Computed values

Calculations on the (001) surface of monoclinic Li8Bi2PdO10 (No. 12) (top layer Li, then O, from the bulk band edges) with hybrid DFT (HSE06) yield an ionization energy of 6.42 eV.
With hybrid DFT (HSE06), we obtain for the (100) surface of zinkosite (zinc sulfate) (top layer a half-occupied layer of Zn, then 3 O, from the bulk band edges) an ionization energy of 8.41 eV.
Calculations on the (111) surface of cubic Ru2CrGe (No. 225) (top layer a half-occupied layer of Ru, then Cr, from the bulk band edges) with hybrid DFT (HSE06) yield an ionization energy of 3.64 eV.
With hybrid DFT (HSE06), we obtain for the (010) surface of monoclinic ScVO2(SeO3)2 (No. 14) (top layer O, then Sc, from the bulk band edges) an ionization energy of 7.60 eV.